Simulation summary

According to DFT-r2SCAN, Pr₂Zn₆Ge₃ in P6̄2m, no. 189 has an imaginary part of the interband dielectric function at 3 eV of 22 and an imaginary part of the interband dielectric function at 5 eV of 8.1.
According to DFT-r2SCAN, Rh₃InAl₂ in P4/mmm, no. 123 has an imaginary part of the interband dielectric function at 0.5 eV of 21, an imaginary part of the interband dielectric function at 0.75 eV of 23, an imaginary part of the interband dielectric function at 1 eV of 24, an imaginary part of the interband dielectric function at 1.25 eV of 22, an imaginary part of the interband dielectric function at 1.5 eV of 18 and an imaginary part of the interband dielectric function at 2 eV of 16.
According to DFT-r2SCAN, SrCu₂Zn₂ in C2/c, no. 15 has an imaginary part of the interband dielectric function at 3 eV of 5.4 and an imaginary part of the interband dielectric function at 5 eV of 3.8.
According to DFT-r2SCAN, ordered Cu₃Ga₀.₂₅Al₀.₇₅ in P4/mmm, no. 123 has an imaginary part of the interband dielectric function at 0.5 eV of 30, an imaginary part of the interband dielectric function at 0.75 eV of 6.4, an imaginary part of the interband dielectric function at 1 eV of 2.6, an imaginary part of the interband dielectric function at 1.25 eV of 1.6, an imaginary part of the interband dielectric function at 1.5 eV of 1.3 and an imaginary part of the interband dielectric function at 2 eV of 3.8.
According to DFT-r2SCAN, Ta₂NbRu₃ in P4/mmm, no. 123 has an imaginary part of the interband dielectric function at 3 eV of 28 and an imaginary part of the interband dielectric function at 5 eV of 16.
At the DFT-r2SCAN level, BaRh2IrGa4 in R-3m shows an imaginary part of the interband dielectric function at 0.5 eV of 22, an imaginary part of the interband dielectric function at 0.75 eV of 39, an imaginary part of the interband dielectric function at 1 eV of 34, an imaginary part of the interband dielectric function at 1.25 eV of 19, an imaginary part of the interband dielectric function at 1.5 eV of 14 and an imaginary part of the interband dielectric function at 2 eV of 15.
According to DFT-r2SCAN, NbPtGa₂ in P4/mmm, no. 123 has an imaginary part of the interband dielectric function at 0.5 eV of 26, an imaginary part of the interband dielectric function at 0.75 eV of 20, an imaginary part of the interband dielectric function at 1 eV of 22, an imaginary part of the interband dielectric function at 1.25 eV of 22, an imaginary part of the interband dielectric function at 1.5 eV of 22 and an imaginary part of the interband dielectric function at 2 eV of 18.
According to DFT-r2SCAN, Y₅ZrIr₆ in Cmmm, no. 65 has an imaginary part of the interband dielectric function at 3 eV of 8.7 and an imaginary part of the interband dielectric function at 5 eV of 11.
According to DFT-r2SCAN, MgZr₃P₄ in P2/c, no. 13 has an imaginary part of the interband dielectric function at 3 eV of 9.8 and an imaginary part of the interband dielectric function at 5 eV of 12.
At the DFT-r2SCAN level, La₃AgAu₂ in P4/mmm, no. 123 shows an imaginary part of the interband dielectric function at 0.5 eV of 36, an imaginary part of the interband dielectric function at 0.75 eV of 28, an imaginary part of the interband dielectric function at 1 eV of 23, an imaginary part of the interband dielectric function at 1.25 eV of 19, an imaginary part of the interband dielectric function at 1.5 eV of 15 and an imaginary part of the interband dielectric function at 2 eV of 17.
At the DFT-r2SCAN level, RuZn₃ in I4/mmm, no. 139 shows an imaginary part of the interband dielectric function at 0.5 eV of 36, an imaginary part of the interband dielectric function at 0.75 eV of 24, an imaginary part of the interband dielectric function at 1 eV of 21, an imaginary part of the interband dielectric function at 1.25 eV of 24, an imaginary part of the interband dielectric function at 1.5 eV of 25 and an imaginary part of the interband dielectric function at 2 eV of 16.
According to DFT-r2SCAN, Sr4CuTi3O12 in Im-3m has an imaginary part of the interband dielectric function at 3 eV of 0.47 and an imaginary part of the interband dielectric function at 5 eV of 4.6.
At the r2SCAN+rVV10 level, NH4InI3 in Pmm2 shows an imaginary part of the interband dielectric function at 0.5 eV of 0.00, an imaginary part of the interband dielectric function at 0.75 eV of 0.00, an imaginary part of the interband dielectric function at 1 eV of 0.00, an imaginary part of the interband dielectric function at 1.25 eV of 0.00, an imaginary part of the interband dielectric function at 1.5 eV of 0.00 and an imaginary part of the interband dielectric function at 2 eV of 0.43.
According to DFT-r2SCAN, TiPd₅Sb in P4/mmm, no. 123 has an imaginary part of the interband dielectric function at 3 eV of 20 and an imaginary part of the interband dielectric function at 5 eV of 5.9.
At the DFT-r2SCAN level, TiPtAl in P6̄2m, no. 189 shows an imaginary part of the interband dielectric function at 0.5 eV of 19, an imaginary part of the interband dielectric function at 0.75 eV of 33, an imaginary part of the interband dielectric function at 1 eV of 36, an imaginary part of the interband dielectric function at 1.25 eV of 31, an imaginary part of the interband dielectric function at 1.5 eV of 38 and an imaginary part of the interband dielectric function at 2 eV of 26.
At the DFT-r2SCAN level, ScHf3Pt12 in P4/mmm shows an imaginary part of the interband dielectric function at 0.5 eV of 13, an imaginary part of the interband dielectric function at 0.75 eV of 13, an imaginary part of the interband dielectric function at 1 eV of 11, an imaginary part of the interband dielectric function at 1.25 eV of 14, an imaginary part of the interband dielectric function at 1.5 eV of 20 and an imaginary part of the interband dielectric function at 2 eV of 38.
According to DFT-r2SCAN, Zr₄Rh₇Ge₆ in Im3̄m, no. 229 has an imaginary part of the interband dielectric function at 0.5 eV of 4.6, an imaginary part of the interband dielectric function at 0.75 eV of 22, an imaginary part of the interband dielectric function at 1 eV of 28, an imaginary part of the interband dielectric function at 1.25 eV of 21, an imaginary part of the interband dielectric function at 1.5 eV of 27 and an imaginary part of the interband dielectric function at 2 eV of 22.
According to DFT-r2SCAN, Ca₂Mg₃Ag₄ in Cmce, no. 64 has an imaginary part of the interband dielectric function at 3 eV of 2.5 and an imaginary part of the interband dielectric function at 5 eV of 3.6.
According to DFT-r2SCAN, Pd2ZnAl2 in P4/mbm has an imaginary part of the interband dielectric function at 3 eV of 14 and an imaginary part of the interband dielectric function at 5 eV of 4.8.
At the DFT-r2SCAN level, ScNiCuSi₂ in I4̄m2, no. 119 shows an imaginary part of the interband dielectric function at 0.5 eV of 34, an imaginary part of the interband dielectric function at 0.75 eV of 38, an imaginary part of the interband dielectric function at 1 eV of 24, an imaginary part of the interband dielectric function at 1.25 eV of 17, an imaginary part of the interband dielectric function at 1.5 eV of 13 and an imaginary part of the interband dielectric function at 2 eV of 13.
According to DFT-r2SCAN, HfTa2Mo in P4/mmm has an imaginary part of the interband dielectric function at 3 eV of 19 and an imaginary part of the interband dielectric function at 5 eV of 15.
At the DFT-r2SCAN level, Ta₅AuS in F4̄3m, no. 216 shows an imaginary part of the interband dielectric function at 0.5 eV of 82, an imaginary part of the interband dielectric function at 0.75 eV of 52, an imaginary part of the interband dielectric function at 1 eV of 30, an imaginary part of the interband dielectric function at 1.25 eV of 31, an imaginary part of the interband dielectric function at 1.5 eV of 30 and an imaginary part of the interband dielectric function at 2 eV of 22.
According to DFT-r2SCAN, LaMgIrZn₂ in Imm2, no. 44 has an imaginary part of the interband dielectric function at 0.5 eV of 83, an imaginary part of the interband dielectric function at 0.75 eV of 77, an imaginary part of the interband dielectric function at 1 eV of 44, an imaginary part of the interband dielectric function at 1.25 eV of 29, an imaginary part of the interband dielectric function at 1.5 eV of 24 and an imaginary part of the interband dielectric function at 2 eV of 15.
According to DFT-r2SCAN, rock-salt DyS has an imaginary part of the interband dielectric function at 0.5 eV of 4.7, an imaginary part of the interband dielectric function at 0.75 eV of 2.0, an imaginary part of the interband dielectric function at 1 eV of 1.3, an imaginary part of the interband dielectric function at 1.25 eV of 1.3, an imaginary part of the interband dielectric function at 1.5 eV of 1.1 and an imaginary part of the interband dielectric function at 2 eV of 1.0.